Q: What does vdW-DF2 give for SiH₄ adsorbate on a clean RuO₂(110) substrate (coverage 0.85 per nm², reacted: split into SiH2 (on O and Ru), H (on O) and H (on Ru), 2 Si-H bonds opened) (remark: the same calculation in r2SCAN+rVV10 missed its lab check; other products may be lower)?
A: The reactive adsorption energy relative to the gas-phase molecule (negative = exothermic) is -2.74 eV.

Q: What does r2SCAN+rVV10 give for the etch step *RuOF2 + *F → RuOF3(g) (the Ru is an adatom, and takes F from the terrace) on Ru(0001) with its terrace covered by 4.0 F per nm² (cell area 1.01 nm²) (remark: other bonds change too)?
A: The Bader charge on the reacting F atom in the transition state is -0.63 e.

Task: estimate the r2SCAN ΔSCF on r2SCAN+rVV10 geometries result for a surface Ga atom (bonded to 5 O; 1.7 Å below the adsorbate-free surface's top heavy atom) beside the adsorbed product of the step HfCl4 → HfCl3* + Cl* on bare β-Ga2O3(010) (coverage 0.73 per nm²) (remark: its lab check passed, but had no case like this; the surface is metastable, as it has a lower form; its calibration, in a metal, may not carry over; the product may have lower forms).
Answer: Ga 2p3/2 binding energy (referenced to the vacuum level of the adsorbate-free surface, calibrated to one measured line) 1123.91 eV

Task: estimate the transition-state theory on HSE06-D3(BJ)//r2SCAN+rVV10 with a ωB97M-V cluster correction result for the reaction Si2H6(g) → Si2H5* + H* (dissociative adsorption) at the two atoms of one dimer (bare Si and bare Si) on otherwise Cl-terminated Si(001)-(2×1) (surface supercell of 2.36 nm²) (remark: r2SCAN+rVV10 missed its lab check on barriers).
Answer: log10(rate/s⁻¹) per free site from the gas at 1 Torr, 400 °C 4.1, log10(rate/s⁻¹) per free site from the gas at 1 Torr, 600 °C 3.6, log10(rate/s⁻¹) per free site from the gas at 1 Torr, 800 °C 3.3, log10(rate/s⁻¹) per free site from the gas at 1 Torr, 1000 °C 3.1, common logarithm of the rate constant in s⁻¹ for the adsorbed reactant to cross the barrier at 400 °C 9.9 and common logarithm of the rate constant in s⁻¹ for the adsorbed reactant to cross the barrier at 600 °C 10.4

Task: estimate the PBE0-D3(BJ)//ωB97X-D3(BJ) result for the gas-phase dissociative ionization e⁻ + TiS → Ti + S⁺ + 2 e⁻ (remark: not checked against measurements; a ground state's spin is unsure).
Answer: reaction threshold energy from thermochemistry at 0 K 15.30 eV

Task: estimate the ωB97M-V//ωB97X-D3(BJ) result for the gas-phase dissociative electron attachment e⁻ + Sn(nBu)Cl2 → SnCl2 + nBu⁻ (remark: not checked against measurements).
Answer: reaction threshold energy from thermochemistry at 0 K 0.94 eV

Q: What does r2SCAN-D4//PBE0-D3(BJ) give for the gas-phase reaction CH2CHNH2 → CH2CNH + H2 (remark: not checked against measurements)?
A: The enthalpy of reaction at 298 K is 125.1 kJ mol⁻¹.

Task: estimate the HSE06 result for an O vacancy with added SH near the a-Al₂O₃/a-InGaZnO₄ interface (within non-crystalline InGaZnO₄, 0.2 Å from interface no. 1) (remark: one site in one model; a metastable level; the glass itself may hold the carrier; the passivant doesn't stay bonded at the defect; this method missed its lab check).
Answer: (+3/+2) charge transition level above the VBM of amorphous InGaZnO₄ 2.61 eV

Q: What does r2SCAN ΔSCF on r2SCAN+rVV10 geometries give for an N atom (in C6H18N3Sn; bonded to 2 C and Sn) of reacted Sn(NMe2)4 (split into C6H18N3Sn (on Ti) and C2H6N (on Ti)) on clean TiN(100) surface (θ = 0.86 nm⁻²) (remark: not checked against measurements; other products may be lower)?
A: The initial-state effect on the N 1s XPS shift from N bound to 2 C and Sn in the free Sn(NMe2)4 molecule, vacuum-referenced by adding the adsorbate-free surface's work function is -0.72 eV.

Q: What does ωB97M-V//ωB97X-D3(BJ) give for the reaction AgCl(C₂H₄)⁺(g) → AgCl⁺(g) + C₂H₄(g) (remark: not checked against measurements)?
A: The dissociation energy at 0 K is 1.50 eV.

Q: What does PBEsol ΔSCF on HSE06 geometries give for a Si atom (bonded to 3 O at 1.62 to 1.64 Å and 1 Si at 2.41 Å; 1.2 Å from the defect's centre; 2.6 Å into the amorphous SiO2 from the interface) at an O vacancy (charge 0; 3.4 Å into the amorphous SiO2 from the interface) in a stack of SiO₂ film on the Si(110) substrate (remark: atoms' shifts narrowly missed their lab check; one small model of the interface; the frozen core made Si's shifts 12% too large in test molecules; includes this model's interface dipole)?
A: The Si 2p CLS vs. the average BE inside defect-free Si is 2.84 eV, the initial-state contribution to the Si 2p core-level shift relative to the mean line position inside the defect-free Si is 1.21 eV and the core-hole relaxation contribution to the Si 2p photoelectron binding-energy shift, with zero at the mean line inside the defect-free silicon is 1.63 eV.

Q: What does LAK on r2SCAN geometries give for an O atom (bonded to 1 In, 1 Ga and 2 Zn at 1.91 to 2.12 Å) in amorphous mixed oxide of indium, gallium and zinc in the atomic proportions 3:1:2 (quenched, defect-free, sample ID 3) (remark: such values missed their lab check; a learned potential made the glass)?
A: The ¹⁷O C_Q is 2.48 MHz.

Q: What does r2SCAN-D4//PBE0-D3(BJ) give for the gas-phase reaction Cr(OAc)3 → Cr(OAc)2 + OAc (remark: not checked against measurements)?
A: The BDE at 298 K is 358.3 kJ mol⁻¹.

Task: estimate the r²SCAN result for Cᵢ diffusion in hafnium dioxide (space group Pca2₁, No. 29) (path: the lowest for long-range travel along one line, charge +4) (remark: a rival form or path lies close; not checked against measurements).
Answer: migration volume (positive if pressure raises the barrier) -2.8 Å³, strain derivative of the migration barrier for biaxial strain in the (001) plane (tensile positive) 48 meV/% and strain coefficient of the migration energy under uniaxial tension along [100] 39 meV/%

Q: What does ωB97M-V//ωB97X-D3(BJ) give for gaseous WCl3(OH)⁻ (quartet, anion of: trichloro(hydroxo)tungsten) (remark: the doublet is spin-contaminated, so the true gap may differ much)?
A: The ΔEel(quartet → doublet) is 0.28 eV.

Q: What does HSE06 give for V_O near the a-Al₂O₃/a-SiO₂ interface (4.4 Å from interface 1 in a-Al₂O₃, coordinated by 3 Al) (remark: one site in one model; a metastable level; includes a wider rearrangement of the stack; this method missed its lab check)?
A: The (+1/0) charge transition level above the VBM of amorphous Al₂O₃ is 3.43 eV, the (+1/0) charge transition level below the CBM of amorphous Al₂O₃ is 2.00 eV, the (+1/0) charge transition level above the VBM of amorphous SiO₂ is 3.95 eV and the (+1/0) charge transition level below the CBM of amorphous SiO₂ is 3.52 eV.

Q: What does r²SCAN give for Ge migration by the vacancy mechanism in NiAl (space group Pm-3m) (on Al's site, paired with a vacancy of Al) (remark: this method missed its lab check; an upper bound)?
A: The activation energy for diffusion with a frozen-in vacancy concentration is 1.86 eV.

Q: What does ωB97M-V/SMD//B3LYP-D4 give for the aqueous reaction HF + In(OH)2(NH2)(H2O) → NH3 + InF(OH)2(H2O) (undissociated molecules at 1 mol/L in pure water, no explicit solvent) (remark: checked against only a few measurements; the continuum hydrates HF too weakly)?
A: The reaction Gibbs energy ΔrG at 25 °C is -7.9 kJ mol⁻¹ and the electronic energy change of the reaction is -5.1 kJ mol⁻¹.

Task: estimate the DD-PBE0 on HSE06 geometries result for a defect pair of an As substitutional on Si and a H interstitial defect in alpha-quartz silicon(IV) oxide (charge +1, spin 1/2, about C1 symmetry, nucleus: Si with 4 O at 1.60 to 1.65 Å, 3.19 Å from the atom with the most spin) (remark: this charge is never the stable one).
Answer: spin-up minus spin-down electron count in the atom's Voronoi cell 0.005 electrons

Task: estimate the PBE0-D3(BJ)//ωB97X-D3(BJ) result for the gas-phase ion-pair formation e⁻ + Sn(vinyl)2 → Sn(vinyl)⁺ + C2H3⁻ + e⁻ (remark: not checked against measurements).
Answer: reaction threshold energy from thermochemistry at 0 K 8.94 eV

Q: What does HSE06 give for a Ru interstitial defect in CuAu-ordered GaAlAs₂ (ordered structure, atoms exchanged with the bulk elements) (remark: a lower state may be missing; a hybrid suits this metal reservoir poorly; not checked against measurements)?
A: The ΔHf (EF = E_VBM + Eg/2) is 2.08 eV, the ground-state defect charge for EF − EV = Eg/2 is 0.00 e, the formation energy at the VBM for charge state +2 is 0.95 eV, the formation energy at the VBM for charge state +1 is 1.31 eV and the formation energy at the VBM for charge state 0 is 2.08 eV.

Task: estimate the transition-state theory on rev-vdW-DF2//r2SCAN+rVV10 result for the reaction O-H* + MoCl5 → O-MoCl4* + HCl at a full inhibitor layer of butylphosphonic acid (bound by BuPO3H2 + OH* → PC4H10O3* + H2O; 5.4 per nm²), less one molecule per cell, on amorphous Al₂O₃ with 7.2×10¹⁴ OH/cm² (supercell area 1.11 nm², p_gas = 10 Pa) (remark: not checked against measurements; from a constrained structure, not a true saddle; one patch of a glass that a learned potential made; the reference layer relaxed to a lower form; the slab has a lower form; the true top may be higher; with estimated vibrations).
Answer: log10 of the forward rate constant from the adsorbed state (s⁻¹) at 400 °C -7.1

Task: estimate the r2SCAN ΔSCF result for β-trisilicon tetranitride (space group P6₃/m, No. 176) (atom: N with 3 Si at 1.73 to 1.74 Å) (remark: such values missed their lab check).
Answer: N 1s core-level binding energy shift relative to the average over N sites in the perfect crystal 0.10 eV

Task: estimate the ωB97M-V/C-PCM//B3LYP-D4 result for Ge–Si bond cleavage in Ge(SiH₃)₂F-SiH₃ (a cluster model of SiGe) by OH⁻ in aqueous solution (3 added explicit waters, c(etchant) = 1 mol/L, along the associative path) (remark: this method missed its lab check).
Answer: Gibbs free energy of the product complex relative to the separated reactants at 25 °C -27.7 kJ mol⁻¹